When TiTaAl (space group P63/mmc) is calculated with r²SCAN, the E_f is -0.3 eV atom⁻¹.
We ran r2SCANh on cubic Sr2CaTeO6 (space group Fm-3m, cubic) and found that its E_f is -2.6 eV atom⁻¹.